Calculated properties

* bare Cu(111), surface Cu atom (bonded to 9 Cu, and to C of the adsorbate; level with the adsorbate-free surface's top heavy atom; one of 3 alike) beside intact adsorbed C2H5, coverage 1.14 per nm²: r2SCAN on r2SCAN+rVV10 geometries ground-state QTAIM charge of Cu 0.12 e, Bader charge on core-ionised Cu, counting the hole's positive charge 0.61 e, CLS_max − CLS_min for Cu 2p3/2 over like atoms (initial state) 0.06 eV